- lone Cu adatom on the Ni-alloyed Ta(110) surface, with Ni in 25% of top-layer sites: transition-state theory on PBEsol (remark: not checked against measurements; the added element's arrangement is assumed) k$_{hop}$ per path along the easiest direction (T = 25 °C) 100 s⁻¹, k$_{hop}$ per path along the easiest direction (T = 100 °C) 13000 s⁻¹, k$_{hop}$ per path along the easiest direction (T = 250 °C) 3.1e+06 s⁻¹, k$_{hop}$ per path along the easiest direction (T = 400 °C) 6.5e+07 s⁻¹
- a single Cu adatom on one layer of pseudomorphic Pt on Ir(111): transition-state theory on r2SCAN+rVV10 (remark: not checked against measurements; the added element's arrangement is assumed) k$_{hop}$ per path along the easiest direction (T = 25 °C) 2.7e+09 s⁻¹, k$_{hop}$ per path along the easiest direction (T = 100 °C) 1.1e+10 s⁻¹, k$_{hop}$ per path along the easiest direction (T = 250 °C) 5e+10 s⁻¹
- single Ag adatom on Ag(111) at +3% biaxial strain: transition-state theory on RPBE with r2SCAN+rVV10's prefactor (remark: not checked against measurements; only a scale, as the barrier is under 3 kT) k$_{hop}$ per path along the easiest direction (T = 25 °C) 1.4e+11 s⁻¹, k$_{hop}$ per path along the easiest direction (T = 100 °C) 2.2e+11 s⁻¹, k$_{hop}$ per path along the easiest direction (T = 250 °C) 3.7e+11 s⁻¹, k$_{hop}$ per path along the easiest direction (T = 400 °C) 5e+11 s⁻¹
- single Ru adatom on Au(1 ML, pseudomorphic)/W(110): transition-state theory on RPBE with r2SCAN+rVV10's prefactor (remark: not checked against measurements; the added element's arrangement is assumed) k$_{hop}$ per path along the easiest direction (T = 25 °C) 580000 s⁻¹, k$_{hop}$ per path along the easiest direction (T = 100 °C) 1.3e+07 s⁻¹, k$_{hop}$ per path along the easiest direction (T = 250 °C) 4.2e+08 s⁻¹, k$_{hop}$ per path along the easiest direction (T = 400 °C) 2.9e+09 s⁻¹
- Cu adatom on I-covered Cu(111) (θ = 0.25 ML): transition-state theory on r2SCAN+rVV10 (remark: not checked against measurements; the added element's arrangement is assumed) k$_{hop}$ per path along the easiest direction (T = 25 °C) 1.1e+10 s⁻¹, k$_{hop}$ per path along the easiest direction (T = 100 °C) 3.1e+10 s⁻¹, k$_{hop}$ per path along the easiest direction (T = 250 °C) 1.1e+11 s⁻¹
- isolated Ta adatom on TiN(111) with O adsorbed at full coverage on the would-be N sites of the next layer: transition-state theory on rev-vdW-DF2 (remark: the same calculation in r2SCAN+rVV10 missed its lab check on barriers; an idealized termination; the prefactor is assumed, and may be tenfold off) k$_{hop}$ per path along the easiest direction (T = 25 °C) 2.1e-08 s⁻¹, k$_{hop}$ per path along the easiest direction (T = 100 °C) 0.00034 s⁻¹, k$_{hop}$ per path along the easiest direction (T = 250 °C) 24 s⁻¹, k$_{hop}$ per path along the easiest direction (T = 400 °C) 12000 s⁻¹
- lone Ru adatom on an Zn-doped Ru(0001) surface (1/4 of top-layer sites substituted): transition-state theory on PBEsol (remark: not checked against measurements; the added element's arrangement is assumed) k$_{hop}$ per path along the easiest direction (T = 25 °C) 1.4e-11 s⁻¹, k$_{hop}$ per path along the easiest direction (T = 100 °C) 7.2e-07 s⁻¹, k$_{hop}$ per path along the easiest direction (T = 250 °C) 0.16 s⁻¹, k$_{hop}$ per path along the easiest direction (T = 400 °C) 150 s⁻¹
- single Cu adatom on bare CoSi2(111), ending in a Si-Co-Si trilayer: transition-state theory on rev-vdW-DF2 with r2SCAN+rVV10's prefactor (remark: the same calculation in r2SCAN+rVV10 missed its lab check on barriers) k$_{hop}$ per path along the easiest direction (T = 25 °C) 0.0043 s⁻¹, k$_{hop}$ per path along the easiest direction (T = 100 °C) 5.4 s⁻¹, k$_{hop}$ per path along the easiest direction (T = 250 °C) 18000 s⁻¹, k$_{hop}$ per path along the easiest direction (T = 400 °C) 1.7e+06 s⁻¹
- a single Cu adatom on Si(111), with one Cl on each top Si atom: transition-state theory on HSE06//r2SCAN+rVV10 with r2SCAN+rVV10's prefactor (remark: the same calculation in r2SCAN+rVV10 missed its lab check on barriers; the program warned about an electronic state; may depend on the cell and k-mesh; only a scale, as the barrier is under 3 kT) k$_{hop}$ per path along the easiest direction (T = 400 °C) 1.2e+11 s⁻¹
- single Ag atom adsorbed on the bare Ta-terminated θ-TaN(0001) surface: transition-state theory on rev-vdW-DF2 (remark: the same calculation in r2SCAN+rVV10 missed its lab check on barriers) k$_{hop}$ per path along the easiest direction (T = 25 °C) 4.5e+09 s⁻¹, k$_{hop}$ per path along the easiest direction (T = 100 °C) 1.4e+10 s⁻¹, k$_{hop}$ per path along the easiest direction (T = 250 °C) 5.3e+10 s⁻¹
- lone Mo adatom on the Pd-alloyed Co(0001) surface, with Pd in 25% of top-layer sites: transition-state theory on RPBE (remark: not checked against measurements; functionals disagree on its spin; the added element's arrangement is assumed) k$_{hop}$ per path along the easiest direction (T = 25 °C) 0.0081 s⁻¹, k$_{hop}$ per path along the easiest direction (T = 100 °C) 8.4 s⁻¹, k$_{hop}$ per path along the easiest direction (T = 250 °C) 23000 s⁻¹, k$_{hop}$ per path along the easiest direction (T = 400 °C) 1.9e+06 s⁻¹
- gold adatom on palladium (111): transition-state theory on RPBE with PBEsol's prefactor (remark: the same calculation in r2SCAN+rVV10 missed its lab check on barriers; the slab's magnetism may be an artefact; only a scale, as the barrier is under 3 kT) k$_{hop}$ per path along the easiest direction (T = 250 °C) 1.1e+11 s⁻¹, k$_{hop}$ per path along the easiest direction (T = 400 °C) 2e+11 s⁻¹
- single Mo atom adsorbed on a pseudomorphic Ag single layer on Mo(110): transition-state theory on RPBE with r2SCAN+rVV10's prefactor (remark: not checked against measurements; the clean slab's structure differs between functionals; the added element's arrangement is assumed; only a scale, as the barrier is under 3 kT) k$_{hop}$ per path along the easiest direction (T = 400 °C) 8.8e+10 s⁻¹
- a single Mo adatom on monolayer WSe2: transition-state theory on r2SCAN+rVV10 (remark: this method missed its lab check on barriers; only a scale, as the barrier is under 3 kT) k$_{hop}$ per path along the easiest direction (T = 25 °C) 1.1e+11 s⁻¹, k$_{hop}$ per path along the easiest direction (T = 100 °C) 1.9e+11 s⁻¹, k$_{hop}$ per path along the easiest direction (T = 250 °C) 3.4e+11 s⁻¹, k$_{hop}$ per path along the easiest direction (T = 400 °C) 4.7e+11 s⁻¹
- F_1/α-Al$_2$O$_3$(0001) (adatom on the bare support): transition-state theory on rev-vdW-DF2 with r2SCAN+rVV10's prefactor (remark: the same calculation in r2SCAN+rVV10 missed its lab check on barriers) k$_{hop}$ per path along the easiest direction (T = 25 °C) 2.3e-30 s⁻¹, k$_{hop}$ per path along the easiest direction (T = 100 °C) 8.3e-22 s⁻¹, k$_{hop}$ per path along the easiest direction (T = 250 °C) 4.8e-12 s⁻¹, k$_{hop}$ per path along the easiest direction (T = 400 °C) 1.2e-06 s⁻¹
- single Co adatom on clean GaAs(110): transition-state theory on rev-vdW-DF2 with r2SCAN+rVV10's prefactor (remark: the same calculation in r2SCAN+rVV10 missed its lab check on barriers; it lies within the top layers, so is no ordinary adatom; assumes that the spin changes freely along the path) k$_{hop}$ per path along the easiest direction (T = 25 °C) 180 s⁻¹, k$_{hop}$ per path along the easiest direction (T = 100 °C) 21000 s⁻¹, k$_{hop}$ per path along the easiest direction (T = 250 °C) 4.7e+06 s⁻¹, k$_{hop}$ per path along the easiest direction (T = 400 °C) 9.5e+07 s⁻¹
- Mo/Rh(111) (single adatom, 1.5% biaxial compression): transition-state theory on RPBE with PBEsol's prefactor (remark: not checked against measurements) k$_{hop}$ per path along the easiest direction (T = 25 °C) 780000 s⁻¹, k$_{hop}$ per path along the easiest direction (T = 100 °C) 1.7e+07 s⁻¹, k$_{hop}$ per path along the easiest direction (T = 250 °C) 5.6e+08 s⁻¹, k$_{hop}$ per path along the easiest direction (T = 400 °C) 3.9e+09 s⁻¹
- single Co adatom on Ag(1 ML, pseudomorphic)/Pt(111): transition-state theory on r2SCAN+rVV10 with PBEsol's prefactor (remark: not checked against measurements; the slab's magnetism may be an artefact; the added element's arrangement is assumed; only a scale, as the barrier is under 3 kT) k$_{hop}$ per path along the easiest direction (T = 25 °C) 2.9e+11 s⁻¹, k$_{hop}$ per path along the easiest direction (T = 100 °C) 4.4e+11 s⁻¹, k$_{hop}$ per path along the easiest direction (T = 250 °C) 7e+11 s⁻¹, k$_{hop}$ per path along the easiest direction (T = 400 °C) 9.1e+11 s⁻¹
- single Ta adatom on clean AlN(10$\bar{1}$0): transition-state theory on rev-vdW-DF2 with r2SCAN+rVV10's prefactor (remark: the same calculation in r2SCAN+rVV10 missed its lab check on barriers; assumes that the spin changes freely along the path) k$_{hop}$ per path along the easiest direction (T = 25 °C) 0.071 s⁻¹, k$_{hop}$ per path along the easiest direction (T = 100 °C) 43 s⁻¹, k$_{hop}$ per path along the easiest direction (T = 250 °C) 64000 s⁻¹, k$_{hop}$ per path along the easiest direction (T = 400 °C) 3.7e+06 s⁻¹
- isolated copper atom adsorbed on pristine monoclinic HfO$_2$($\bar{1}$11): transition-state theory on PBEsol with r2SCAN+rVV10's prefactor (remark: the same calculation in r2SCAN+rVV10 missed its lab check on barriers) k$_{hop}$ per path along the easiest direction (T = 25 °C) 440 s⁻¹, k$_{hop}$ per path along the easiest direction (T = 100 °C) 49000 s⁻¹, k$_{hop}$ per path along the easiest direction (T = 250 °C) 1e+07 s⁻¹, k$_{hop}$ per path along the easiest direction (T = 400 °C) 2e+08 s⁻¹
- single Ag adatom on clean GaN(10$\bar{1}$0): transition-state theory on r2SCAN+rVV10 (remark: this method missed its lab check on barriers) k$_{hop}$ per path along the easiest direction (T = 25 °C) 3.4e+06 s⁻¹, k$_{hop}$ per path along the easiest direction (T = 100 °C) 5e+07 s⁻¹, k$_{hop}$ per path along the easiest direction (T = 250 °C) 1.1e+09 s⁻¹, k$_{hop}$ per path along the easiest direction (T = 400 °C) 6e+09 s⁻¹
- lone Co adatom on the bare (010) face of NiSi (space group No. 62 in the Pnma setting, b shortest): transition-state theory on RPBE with r2SCAN+rVV10's prefactor (remark: the same calculation in r2SCAN+rVV10 missed its lab check on barriers; functionals disagree on its spin; the thin slab distorts; the surface is metastable, as it has a lower form) k$_{hop}$ per path along the easiest direction (T = 25 °C) 3.7e-09 s⁻¹, k$_{hop}$ per path along the easiest direction (T = 100 °C) 7.2e-05 s⁻¹, k$_{hop}$ per path along the easiest direction (T = 250 °C) 5.6 s⁻¹, k$_{hop}$ per path along the easiest direction (T = 400 °C) 2900 s⁻¹
- ruthenium adatom on gold (100): transition-state theory on RPBE with r2SCAN+rVV10's prefactor (remark: the same calculation in r2SCAN+rVV10 missed its lab check on barriers; the adatom is metastable, as it's lower once it enters or rearranges the surface) k$_{hop}$ per path along the easiest direction (T = 25 °C) 2.1e-07 s⁻¹, k$_{hop}$ per path along the easiest direction (T = 100 °C) 0.0016 s⁻¹, k$_{hop}$ per path along the easiest direction (T = 250 °C) 44 s⁻¹, k$_{hop}$ per path along the easiest direction (T = 400 °C) 13000 s⁻¹
- single Ir adatom on clean NiAl(110): transition-state theory on r2SCAN+rVV10 (remark: this method missed its lab check on barriers) k$_{hop}$ per path along the easiest direction (T = 25 °C) 2.6 s⁻¹, k$_{hop}$ per path along the easiest direction (T = 100 °C) 670 s⁻¹, k$_{hop}$ per path along the easiest direction (T = 250 °C) 370000 s⁻¹, k$_{hop}$ per path along the easiest direction (T = 400 °C) 1.2e+07 s⁻¹